DFT results

Calculations on Al on Si's site next to interstitial C in 4H-SiC (P63mc) (4H polytype, charge +3, Cs symmetry, local vibrational mode: the 2nd highest of 7 found about its light atoms, mostly of atoms other than the defect's C and Al) with r2SCAN (remark: further local modes may be missing) yield a share of the mode's kinetic energy (on a C 1.35 Å from the defect's C) of 0.52 and a share of the mode's kinetic energy (on a C 1.32 Å from the defect's C) of 0.44.
Calculations on C on O's site next to Mg on Hf's site in HfO2 (Pca21) (charge +1, at a 3-fold site of O, C1 symmetry, local vibrational mode: the 2nd highest of 2, an asymmetric O-C-O stretch) with r2SCAN yield a share of the mode's kinetic energy (on the defect's C) of 0.60, a share of the mode's kinetic energy (on an O 1.42 Å from the defect's C) of 0.22 and a share of the mode's kinetic energy (on an O 1.40 Å from the defect's C) of 0.11.
With r2SCAN, we obtain for an O substitutional on Se next to a Se monovacancy in 2H-tungsten diselenide (2H polytype, at the measured lattice, charge -1, Cs but nearly C3v symmetry, local vibrational mode: the highest of 3) a share of the mode's kinetic energy (on the defect's O) of 0.93, a share of the mode's kinetic energy (on a W 2.04 Å from the defect's O) of 0.03, a share of the mode's kinetic energy (on a W 2.05 Å from the defect's O) of 0.02 and an angle of the motion from the c axis (for the defect's O) of 8 degrees.
With r2SCAN, we obtain for a S substitutional on O next to a Zn monovacancy in wurtzite zinc oxide (charge -2, Cs symmetry, local vibrational mode: the 3rd highest of 4 found about its light atoms, mainly a stretch of Zn-S, in a phonon gap) a share of the mode's kinetic energy (on a nearby Zn, the 4th highest in share of 4 such) of 0.02 and an angle of the motion from the c axis (for the defect's S) of 30 degrees.
With r2SCAN, we obtain for Be on In's site next to Si on In's site in zinc-blende InP (F-43m) (charge 0, Cs symmetry, local vibrational mode: the 2nd highest of 12 found about its light atoms) (remark: further local modes may be missing; the cell may be too small) a share of the mode's kinetic energy (on the defect's Be) of 0.74, a share of the mode's kinetic energy (on a P 2.24 Å from the defect's Be, the higher in share of 2 such) of 0.06, a share of the mode's kinetic energy (on a P 2.24 Å from the defect's Be, the lower in share of 2 such) of 0.06, a share of the mode's kinetic energy (on the defect's Si) of 0.05, a share of the mode's kinetic energy (on a P 2.33 Å from the defect's Si) of 0.04 and a share of the mode's kinetic energy (on a P 2.31 Å from the defect's Be) of 0.03.
With r2SCAN, we obtain for a Fe substitutional on Ga next to a Mg substitutional on Ga in wurtzite gallium nitride (charge 0, Cs symmetry, local vibrational mode: the 3rd highest of 3, in a phonon gap) a share of the mode's kinetic energy (on the defect's Mg) of 0.35, a share of the mode's kinetic energy (on a nearby Ga) of 0.09, a share of the mode's kinetic energy (on an N 2.04 Å from the defect's Mg) of 0.03 and an angle of the motion from the c axis (for the defect's Mg) of 27 degrees.